{"formula": "substitutional hydrogen on an oxygen site, H_O, in amorphous indium gallium zinc oxide (In:Ga:Zn = 5:1:6)", "case": "20 sampled electron trap sites, EF at the CBM", "xc": "HSE", "remark": "a learned potential made the glass; not checked against measurements", "proportion of sites with equilibrium charge state +1 [%]": 100}
{"formula": "hydrogen interstitial defect in a-In-Zn-O, In/Zn = 1/2", "case": "28 sampled electron trap sites, EF at the CBM", "xc": "DD-PBE0", "remark": "a learned potential made the glass", "proportion of sites with equilibrium charge state +1 [%]": 100}
{"formula": "H at an O vacancy site in amorphous In Zn oxide with In and Zn in the atomic ratio 1:3", "case": "21 sampled electron trap sites, EF at the CBM", "xc": "r²SCAN", "remark": "a learned potential made the glass; not checked against measurements", "proportion of sites with equilibrium charge state +1 [%]": 100}
{"formula": "interstitial H in amorphous In-Ga-Zn-O with an In:Ga:Zn atomic ratio of 1:4:1", "case": "31 sampled electron trap sites, EF at the CBM", "xc": "HSE06 (relaxed in HSE06)", "remark": "a learned potential made the glass", "proportion of sites with equilibrium charge state +1 [%]": 94, "proportion of sites with equilibrium charge state -1 [%]": 6}
{"formula": "interstitial H in amorphous In-Ga-Zn-O with an In:Ga:Zn atomic ratio of 10:1:1", "case": "22 sampled electron trap sites, EF at the CBM", "xc": "HSE06 (relaxed in HSE06)", "remark": "a learned potential made the glass", "proportion of sites with equilibrium charge state +1 [%]": 100}
{"formula": "an O vacancy holding one H in amorphous In-Ga-Zn oxide (In:Ga:Zn = 2:1:1)", "case": "24 sampled sites that can trap electrons, Fermi level at the conduction band minimum", "xc": "r²SCAN", "remark": "a learned potential made the glass; not checked against measurements", "proportion of sites with equilibrium charge state +1 [%]": 100}
{"formula": "interstitial H in amorphous InGaZnO4 (cooling rate of 3 × 10¹² K/s)", "case": "32 sampled electron trap sites, EF at the CBM", "xc": "r²SCAN", "remark": "a learned potential made the glass", "proportion of sites with equilibrium charge state +1 [%]": 100}
{"formula": "interstitial H in amorphous In-Ga oxide (In:Ga = 1:1)", "case": "32 sampled sites that can trap electrons, Fermi level at the conduction band minimum", "xc": "DD-PBE0", "remark": "a learned potential made the glass", "proportion of sites with equilibrium charge state +1 [%]": 94, "proportion of sites with equilibrium charge state -1 [%]": 6}
{"formula": "interstitial H in amorphous Ga-Zn oxide (Ga:Zn = 1:5)", "case": "28 sampled sites that can trap electrons, Fermi level at the conduction band minimum", "xc": "HISS", "remark": "a learned potential made the glass", "proportion of sites with equilibrium charge state +1 [%]": 86, "proportion of sites with equilibrium charge state -1 [%]": 14}